{"compound": "Mg4CuO5", "space_group": "C2/m", "system": "(310) surface", "method": "r2SCAN+U", "remark": "perhaps lowered by a distortion", "specific surface energy [J m-2]": 1.65}
{"compound": "TiGe2O6", "space_group": "Pbcn", "system": "F_i", "method": "r2SCAN, against HSE06's band edges", "donor ionization energy ΔE_D from the conduction band edge [eV]": 1.70, "E_A − E_V [eV]": 2.52, "trap depth of the deepest defect level, relative to the nearest band edge [eV]": 1.70}
{"compound": "Ta2Ru2LaSr3O12", "space_group": "P-1", "method": "r2SCAN meta-GGA", "ΔE_f [eV per atom]": -2.81}
{"compound": "Pd11Sb2As2", "space_group": "Fd-3m", "system": "(111) surface", "method": "RPBE", "ΔE_H (RPBE) [eV]": -0.36, "ΔE_S (RPBE) [eV]": -0.84, "RPBE adsorption energy difference E_ads(H) − E_ads(S) [eV]": 0.48}
{"compound": "tin diselenide", "space_group": "Pnma", "method": "r2SCAN meta-GGA", "ΔE_f [eV per atom]": -0.40, "observed": "SnSe2 (P-3m1): formation enthalpy -0.4308 eV/atom (298 K)"}
{"compound": "Sr23SiO24", "space_group": "Amm2", "method": "r2SCAN meta-GGA", "crystallographic density D_x [g/cm3]": 4.88, "E_compound − E_competing phases [meV per atom]": 76, "crystal binding energy relative to isolated atoms [eV per atom]": 5.27}
{"compound": "Nb4Li2O11", "space_group": "C2/c", "system": "(100) surface", "method": "r2SCAN meta-GGA", "IP [eV]": 8.42}
{"compound": "IrCa6", "space_group": "R-3", "method": "r2SCAN meta-GGA", "calculated bandgap energy [eV]": 0.00}